Calculated properties

With r²SCAN ΔSCF on r²SCAN+rVV10 geometries, we obtain for a surface O atom (bonded to H and Zn, and to Ga of the adsorbate; donating an H bond to O; 0.5 Å above the adsorbate-free surface's top heavy atom) beside the adsorbed product of the step O-H* + GaEt3 → O-GaEt2* + C2H6 on hydroxylated wurtzite ZnO(0001) (5.6 bridging OH/nm²) (coverage 0.92 × 10¹⁴ cm⁻²) (remark: its lab check passed, but had no case like this; the slab has an unscreened polarization field; the product may have lower forms) a final-state component of the O 1s CLS (referenced to the substrate line) of 1.06 eV.